Simulation summary

According to PBEsol, RaMn2Bi2 (I4/mmm) (remark: not the ground state) has a formation energy of 0.0 eV per atom.